ZrTi2Se6 [C2/m] | vdW-DF-cx (remark: doubtful: it includes the strain energy of another functional's geometry) | energy of formation -1.3 eV per atom
YRu3B2 [P6/mmm, no. 191], same cell size and shape as URu3B2 | MS-B86bl | density of states within about 0.2 eV of the Fermi level 0.605 states/eV per atom
AgBi<sub>3</sub>As<sub>2</sub>Te<sub>2</sub> [P-4m2, #115] | DFT-PBEsol | density of states within about 0.2 eV of the Fermi level 0.349 states/eV per atom
Ba2Ca2Sb2Se [I4/mmm] | WC | volume 36 Å³ per atom
Ag<sub>4</sub>Al<sub>3</sub> [I4mm, #107], +2.4% biaxial strain in (001), no Poisson relaxation | AM05 (remark: doubtful) | density of states within about 0.2 eV of the Fermi level 0.406 states/eV per atom
ordered Al<sub>0.5</sub>Ga<sub>0.5</sub>Te [Cm, #8], ε<sub>biax</sub> = +1.5% in the (001) plane | HSE06+D3 | lattice constant a 7.191 Å | lattice constant b 12.46 Å | lattice constant c 8.893 Å | density 4.572 g/cm³ | mean distance to the nearest neighbour 2.572 Å | shortest distance from Ga to its first shell of neighbours 2.478 Å
Hf<sub>3</sub>Br<sub>2</sub>Cl<sub>4</sub> [P3m1, #156] | DFT (LDA) | calculated band gap 0.4 eV
ordered Sr<sub>0.5</sub>Ca<sub>0.5</sub>Ni<sub>4</sub>Sn<sub>2</sub> [I422, #97], ε<sub>biax</sub> = +1.6% in the (110) plane | DFT-r2SCAN | lattice constant a 7.734 Å | lattice constant c 7.875 Å | density 7.565 g/cm³ | mean distance to the nearest neighbour 2.589 Å | shortest distance from Ca to its first shell of neighbours 3.006 Å | longest distance from Ca to its first shell of neighbours 3.111 Å